Simulation summary

We ran r2SCAN on Cu₂GaAlO₄ (space group P2/m) and found that its atomic volume is 10.4 A^3/atom.
We ran r2SCAN on Mn₂VAl (space group Fm3̄m) and found that its atomic volume is 13.9 A^3/atom.
We ran r2SCAN+rVV10 on BaAg₄Te₃ (space group P4/mmm) and found that its atomic volume is 27.1 A^3/atom.
When RbNdZnSe₃ (space group Cmcm) is calculated with r2SCAN, the atomic volume is 30.4 A^3/atom.
We ran r2SCAN+rVV10 on Ag3PTe4 (space group P21) (no spin) and found that its atomic volume is 28.9 A^3/atom.
When Ag8Cu8Zn8RhSn7Se32 (space group C2) is calculated with r2SCAN+rVV10, the atomic volume is 24.0 A^3/atom.
We ran r2SCAN on Ti₄Ta₂Nb₅ (space group P1̄) and found that its atomic volume is 17.7 A^3/atom.
We ran r2SCAN on Mg₂ZnS₃ (space group Fdd2) and found that its atomic volume is 21.6 A^3/atom.